PdPt2BiTe (P21/m); rMS-RPBEl (remark: doubtful: the cells may differ in a second way, such as a distortion that only some of them made, so their differences needn't come from the stated change); electronic density of states near the Fermi level (within about 0.2 eV): 0.522 states/eV per atom
NiZrGeAs (P4/nmm), at 4 GPa; r²SCAN; electronic density of states near the Fermi level (within about 0.2 eV): 0.573 states/eV per atom; degree of spin polarisation around E_F: -58.27 %; largest local magnetic moment (spin contribution): 0.294 μ_B